Simulation summary

r2SCAN-D4//ωB97X-D3(BJ) predicts that gaseous GaMe2(NHtBu) (name: (tert-butylamido)dimethylgallium) (remark: this method's mean absolute error is over its lab check's limit) has a vertical ionization energy of 8.04 eV. HSE06 predicts that a Ge dangling bond (backed by three O) with added F near the interface of nitrided GeO2 on Ge(001) (5.1 Å into the amorphous GeO2 from interface 1) (remark: one site in one model; the defect moves or rebonds away from this site; the site was built around H, so may be tight; a lower structure may be missing; not checked against measurements) has a binding energy (positive if bound) relative to interstitial F 5.2 Å into the amorphous GeO2 (Fermi level at the VBM of Ge) of 1.42 eV and a binding energy (positive if bound) relative to interstitial F 5.2 Å into the amorphous GeO2 (Fermi level at mid-gap of Ge) of 1.42 eV. r2SCAN+rVV10 gives the reaction C4H9S* → C4H8 + SH* at a full inhibitor layer of butanethiol (bound by BuSH → C4H9S* + ½ H2; 5.9 per nm²) on bare Mo(110) surface (1.54 nm² supercell) (remark: this method missed its lab check on layers' densities and losses) a reaction energy (to the adsorbed products) of 1.15 eV, a reaction energy (to the separated products) of 1.62 eV and a desorption energy of the gaseous product of 0.46 eV. ωB97M-V//r2SCAN+rVV10 predicts that Mo(CO)6 adsorbed on amorphous Si3N4 with 4.3 NH2 and 4.3 NH per nm² (1.16 nm² cell) (remark: not checked against measurements; one patch of a glass that a learned potential made; the slab has a lower form) has a molecular adsorption energy (negative if bound) of -0.60 eV. r2SCAN gives an O atom (bonded to 1 In and 2 Zn; 3.16 Å from the defect) at an O vacancy holding one H (charge -1; as H on metal; the missing O was bonded to 1 In and 3 Zn; nearest metals Zn at 1.7 Å, Zn at 1.9 Å, Zn at 2.6 Å, In at 3.1 Å and Ga at 3.3 Å) in InGaZnO4 (amorphous) (remark: not checked against measurements; a learned potential made the glass; metals trap two of the electrons, and in HSE06 such forms are almost never as stable as charge +1; without the cell's charged background, about 0.2 eV higher per unit of positive charge; with the core hole its sign may differ) an initial-state O 1s binding-energy shift (relative to its element's mean in the defect-free film) of -0.71 eV and an initial-state O 1s binding-energy shift (relative to the same atom without the defect) of -0.02 eV. r2SCAN ΔSCF on r2SCAN+rVV10 geometries predicts that a Mo atom (bonded to 6 F) of gaseous molybdenum hexafluoride (MoF6) (molecule in isolation) (remark: its lab check passed, but lacked some of these elements; its calibration, in a metal, may not carry over; functionals disagree widely; less sure for a transition metal in a compound) has a core-level Mo 3d5/2 binding energy (from the vacuum level, calibrated to one measured line) of 243.67 eV. PBEsol ΔSCF on r2SCAN+rVV10 geometries predicts that a surface Hf atom (bonded to 6 O and 2 H, and to B of the adsorbate; 1.3 Å below the adsorbate-free surface's top heavy atom) beside reacted B2H6 (rearranged) on bare monoclinic HfO2(-111) (coverage 0.76 per nm²) (remark: its lab check passed, but had no case like this; its calibration, in a metal, may not carry over; other products may be lower; less sure for a transition metal in a compound) has a core-level Hf 4f7/2 binding energy (from the vacuum level of the adsorbate-free surface, calibrated to one measured line) of 21.32 eV. optB86b-vdW on r2SCAN geometries gives Co migration by the interstitial mechanism in V2N (P-31m) (remark: not checked against measurements) a migration barrier (within the (001) plane) of 1.71 eV, a migration barrier (in all three dimensions) of 2.10 eV and a solution energy at the highest saddle (against bulk Co) of 4.88 eV. ωB97X-D3(BJ) predicts that the transition state of the gas-phase reaction CoCp(CO) + Si(OH)(NH2)3 → CoH(OSi(NH2)3)Cp(CO) (singlet path; second reactant: a molecular model of a silanol on nitride; surface modeled: silicon nitride) has a magnitude of the imaginary frequency of 1173 cm-1 and a total Hirshfeld charge on the first reactant's atoms of 0.15 e. rev-vdW-DF2 on r2SCAN+rVV10 geometries predicts that the reaction Si-O + HCl → Si-Cl + H-O of one molecule with one Si-O bond in organosilicate glass (SiCOH) with one methyl group to each Si (modelled as Si22C22O33H66) (at one 1.64 Å bond picked for a low transition state, with the attacked Si bonded to O at 1.62, O at 1.64, O at 1.65 and C at 1.84 Å, and the leaving O to 2 Si at an angle of 127° to the bond) (remark: the same calculation in r2SCAN+rVV10 missed its lab check on reaction energies; the glass is a bond-switching model) has a reaction energy (from the free gas and the empty glass, negative if favourable) of 0.04 eV. optB88-vdW//rev-vdW-DF2 gives the reaction AlCpI* → AlI* + (Cp)* on Al/Rh-terminated RhAl(110) (remark: the same calculation in rev-vdW-DF2 missed its lab check) an activation barrier from the adsorbed reactant of 0.23 eV. harmonic transition-state theory on optB88-vdW//rev-vdW-DF2 gives the reaction CH3C(O)NCH* → CH3C(O)NC* + H* on Ir(111) (remark: the same calculation in rev-vdW-DF2 missed its lab check on barriers; no saddle, as the path falls straight to the products) a log10 of the forward rate constant in s⁻¹ (200 °C) of 8.0, a log10 of the forward rate constant in s⁻¹ (300 °C) of 8.9, a log10 of the forward rate constant in s⁻¹ (400 °C) of 9.5 and a log10 of the backward rate constant in s⁻¹ (300 °C, per site at unit coverages) of 4.8.